Calculated properties

compound & system & method & Be 2s share of the orbital emptied by vertical ionization [%] & Cl 3p share of the orbital emptied by vertical ionization [%] & share of the orbital emptied by vertical ionization that lies outside the free atoms' occupied shells [%] & root-mean-square radius of the orbital emptied by vertical ionization [Å] \\
\hline
gaseous BeCl & name: beryllium monochloride & ωB97M-V//ωB97X-D3(BJ) & 76 & 8 & 14 & 1.5 \\